Q: What does rev-vdW-DF2 give for the reaction Ni(CH3N(CH3)CH2C(CH3)O)* → Ni* + CH3N(CH3)CH2C(CH3)O* on Ni-terminated δ-Ni2Si(100) (axes b < a < c) (remark: this method puts whole depositions too far uphill)?
A: The reaction energy for separately adsorbed reactants and products is 0.07 eV.

Task: estimate the transition-state theory on r2SCAN+rVV10 result for a single Ru adatom on Nb(110) (remark: this method missed its lab check on barriers).
Answer: site-to-site jump frequency per path along the easiest direction at 25 °C 6800 s⁻¹, site-to-site jump frequency per path along the easiest direction at 100 °C 310000 s⁻¹, site-to-site jump frequency per path along the easiest direction at 250 °C 2.5e+07 s⁻¹ and site-to-site jump frequency per path along the easiest direction at 400 °C 2.8e+08 s⁻¹

Q: What does CCSD(T)//ωB97X-D3(BJ) give for the gas-phase dissociative electron attachment e⁻ + SiHMeCl2 → SiHCl2⁻ + CH3 (remark: not checked against measurements)?
A: The thermochemical threshold at 0 K is 1.62 eV.

Task: estimate the PBEsol on r2SCAN+rVV10 geometries result for rutile TiO2 codoped with 1 Al_Ti and 1 F_O per 8 f.u. (lowest-energy ordering identified, epitaxial (110) film strained biaxially by +2%, P1, parent rutile axes with a ≤ b) (remark: not checked against measurements).
Answer: average oxygen Born charge along a -2.76 e, bb component of the Born effective charge tensor averaged over O sites -2.77 e, mean Born effective charge Z*cc of O -3.24 e, average fluorine Born charge along a -1.59 e, bb component of the Born effective charge tensor averaged over F sites -1.59 e and mean Born effective charge Z*cc of F -1.68 e

Q: What does CCSD(T)//ωB97X-D3(BJ) give for the reaction B2(OH)4(g) + e⁻ → B(OH)2⁺(g) + B(OH)2(g) + 2e⁻ (parent molecule: tetrahydroxydiboron) (remark: not checked against measurements)?
A: The thermochemical threshold at 0 K is 11.20 eV.

Task: estimate the harmonic transition-state theory on r2SCAN+rVV10//rev-vdW-DF2 result for the formation of Al(N(CH3)2)* and CH3* from Al(N(CH3)2)(CH3)* on the Al3Ti(110) surface terminated by aluminum (remark: the same calculation in rev-vdW-DF2 missed its lab check on barriers).
Answer: log10 of the forward rate constant in s⁻¹ at 200 °C 0.0, log10 of the forward rate constant in s⁻¹ at 300 °C 2.2, log10 of the forward rate constant in s⁻¹ at 400 °C 3.8 and log10 of the reverse reaction rate per site in s⁻¹ at unit coverages and 300 °C 11.1

Q: What does r2SCAN with semicore states give for non-crystalline In–Ga–Zn oxide with [In]:[Ga]:[Zn] = 2:1:2 (no defects introduced) (remark: such values missed their lab check; a learned potential made the glass)?
A: The mean absolute ¹⁷O quadrupolar coupling constant C_Q averaged over 4 quenched samples is 3.17 MHz, the mean ¹⁷O QCC magnitude (C_Q, lowest of 4 quenched configurations) is 3.04 MHz, the average magnitude of the ¹⁷O quadrupole coupling constant C_Q, highest of 4 melt-quenched structures is 3.37 MHz, the scatter (1σ) of the mean size of the quadrupole coupling C_Q of ¹⁷O (over 4 quenched samples) is 0.14 MHz, the mean size of the quadrupole coupling C_Q of ⁶⁷Zn (mean over 4 quenched samples) is 22.4 MHz and the mean size of the quadrupole coupling C_Q of ⁶⁷Zn (lowest of 4 quenched samples) is 20.2 MHz.

Task: estimate the LAK on r2SCAN geometries result for a Ga atom (bonded to 4 O; 3.44 Å from the defect) at interstitial H (charge -1; as H on metal; nearest metals In at 1.9 Å, In at 2.3 Å, In at 2.9 Å, Ga at 3.1 Å and Ga at 3.4 Å) in amorphous In-Ga-Zn oxide (In:Ga:Zn = 10:1:1) (remark: such values missed their lab check; a learned potential made the glass; usually not the lowest form at this charge).
Answer: ⁷¹Ga quadrupole coupling constant (C_Q) -10.0 MHz